DFT results

formula	space group	system	theory	result	measured
Cu₂Co₂Al₇	C2/m	-	MACE-MPA-0 (machine-learned potential)	G_VRH 58.64 GPa; VRH-averaged elastic modulus E 151.4 GPa; Poisson's ratio νH in the Hill approximation 0.291; speed of sound (longitudinal, polycrystalline) 6.415 km/s; isotropic aggregate VS 3.482 km/s; Debye temperature from elastic constants 485.2 K	-
TiPd	P4/mmm	-	HSE06	calculated energy gap 0.0 eV	-
orthorhombic-II HfO₂	-	(001) plane strained biaxially by +1.5%	HSE06	calculated energy gap 5.0 eV	HfO2 (phase not stated): band gap 5.6 eV (approximate, gate dielectric)
C₅H₇Cl₂N₅	Pnma	-	TASK	calculated lowest direct band-gap energy E_dir 3.576 eV	-
MgTl₂P₂	P6₃/mmc	-	PBEsol+D3(BJ)	mean atomic volume 23 Å^3/atom	-
Pb₅TaSb₃O₁₅	P3m1	-	MACE-MPA-0 (machine-learned potential)	lowest q = 0 optical phonon frequency ν_opt (minus sign if imaginary) -91.83 cm-1	-
Pt₁₆BiAs	C2/m	-	r2SCAN	lowest q = 0 optical phonon frequency ν_opt (minus sign if imaginary) -75.88 cm-1	-
Ga₂Al₄P₅As	P3m1	(0001) plane strained biaxially by -1.5%	PET-OMAD-S (machine-learned potential)	mean atomic volume 20 Å^3/atom	-
C₂₆H₈F₄N₄S₂	P2₁/c	external pressure of 0.5 GPa	sX-LDA	calculated energy gap 0.5 eV	-
Ba₂Al₂P₂O	I4/mmm	-	HSE06	near-Fermi-level density of states (DOS, window half-width ≈ 0.2 eV) 0.255 states/eV per atom	-
RbAlAsH	P6₃mc	-	vdW-DF3-opt1	calculated energy gap 2.0 eV	-
CsCl-type YbZn	-	-	HSE06	near-Fermi-level density of states (DOS, window half-width ≈ 0.2 eV) 0.547 states/eV per atom; mean magnitude of the group velocity on the Fermi surface 6.670 10⁵ m/s	-
Sr₂UNiO₆	Fm3̄m	-	PBEsol	mean atomic volume 13 Å^3/atom	-
PbGe₂Cl₆	C2/m	-	HSE06	calculated lowest direct band-gap energy E_dir 3.648 eV; harmonic average of the effective mass of holes over crystal directions 2.536 m₀	-
AgPSe	Pnma	(001) plane strained biaxially by +1.6%	r2SCAN	mean atomic volume 23 Å^3/atom	-
ZrTiSe₃Te	Cm	-3% biaxial strain in (100), no Poisson relaxation	r2SCAN+rVV10	⟨dNN⟩ 2.604 angstrom; shortest Se nearest-neighbour distance 2.538 angstrom; longest Se–neighbour distance in the first coordination sphere 2.657 angstrom	-
ReW₂MoSe₈	Imm2	-	r2SCAN+D3(BJ)	heat of formation -0.5 eV atom⁻¹	-
Ni2AuCuSn4	P-3m1	-	r2SCAN+rVV10	mean atomic volume 18 Å^3/atom	-
Ta₄SeS₁₁	Pm	+2% biaxial strain in (010), no Poisson relaxation	r2SCAN+D3(BJ)	near-Fermi-level density of states (DOS, window half-width ≈ 0.4 eV) 0.170 states/eV per atom; elastic strain energy 5.548 meV per atom; average in-plane stress (σxx + σyy)/2 (tensile > 0) 2.107 GPa	-
CuIrNiAl	Pmmm	-	PBEsol	compression modulus 220 GPa	-
Na₃Mn₂BiO₆	C2	-	WC	average electron effective mass 1.68 m₀	-
Ru5Ga3	Cmmm	-	MACE-MPA-0 (machine-learned potential)	heat of formation -0.1 eV atom⁻¹	-
TlHF2	P63/mmc	-	PBEsol	compression modulus 24 GPa	-
MgCdZn2O4	R3m	-2% uniaxial strain along [0001]	r2SCAN	elastic strain energy 2.926 meV per atom; stress along the uniaxial loading direction (positive for tension) -3.491 GPa	-